Calculated properties

Within HSE06 + spin-orbit coupling, the InGaAs (In content 43.75%)–AlAs heterointerface on In0.375Ga0.625As(001) is found to have a conduction band discontinuity ΔE_c (positive if higher in AlAs) of 0.541 eV, a valence band discontinuity ΔE_v (positive if higher in In0.4375Ga0.5625As) of 0.489 eV, a calculated bandgap of In0.4375Ga0.5625As of 0.723 eV and a calculated bandgap of AlAs of 1.75 eV.

cubic KCl(100)/zircon-type GdVO4(110) was studied in r²SCAN+rVV10 with HSE06 band edges (remark: 4f levels left out), where its valence band discontinuity ΔE_v (positive if higher in KCl) equals 0.230 eV and its conduction band discontinuity ΔE_c (positive if higher in KCl) equals 2.36 eV.

BP(001) covered by Ca was studied in r2SCAN, where its interfacial energy per unit area (γ_int) equals -1.41 J/m^2.

Within r2SCAN, BMn(1 1 2) surface (I41/amd) is found to have a work function Φ of 4.84 eV.

Within r2SCAN, B6V5 (Pmma) is found to have an E_f of -0.89 eV per atom.

Zr-terminated CaZrO3(010) (orthorhombic perovskite structure) covered by Ta(110) was studied in r²SCAN+rVV10 with HSE06 band edges, where its barrier height Φ_Bn equals 1.46 eV.

Within r2SCAN, CaCo2O4 (P21/m) is found to have a cell volume per atom of 10.7 Å^3/atom.

Within r²SCAN+rVV10, tetragonal TiAl(101)/cubic BAs(110) is found to have a minimum interfacial distance of 2.23 Å and a dipole-induced potential shift at the interface of -0.391 eV.

Cd6OS5 (P-4m2) was studied in HSE06, where its calculated direct band gap equals 1.85 eV and its calculated band gap in the presence of spin-orbit coupling equals 1.83 eV.

P63/mmc Ti(0001) on Fm-3m MgS(100) was studied in r²SCAN+rVV10, where its minimum interfacial distance equals 2.61 Å and its dipole-induced potential shift at the interface equals 2.41 eV.

Within r²SCAN+rVV10, I4/mmm La2BiO2(101) on Pm-3m K3AuO(110) (remark: this method failed a lab check: work of separation) is found to have an ideal work of separation (W_sep) of 0.995 J/m^2.

the SiSn (Sn content 9.375%)–SiGe (Ge content 6.25%) heterointerface on Si(001) was studied in HSE06 + spin-orbit coupling, where its conduction band discontinuity ΔE_c (positive if higher in Si0.9375Ge0.0625) equals 0.0461 eV, its valence band discontinuity ΔE_v (positive if higher in Si0.90625Sn0.09375) equals 0.334 eV, its calculated bandgap of Si0.90625Sn0.09375 equals 0.693 eV and its calculated bandgap of Si0.9375Ge0.0625 equals 1.07 eV.